According to TASK, N on O's site with added F near the interface of amorphous HfO2 on amorphous In2O3 (5.5 Å into the amorphous In2O3 from interface 1) (remark: one site in one model; one charge is only metastable; the glass itself may hold the carrier; includes a wider rearrangement of the stack; an unsure charge correction; the same calculation in HSE06 missed its lab check) has a transition level above valence band of amorphous In2O3 (+4/+3) of 2.48 eV.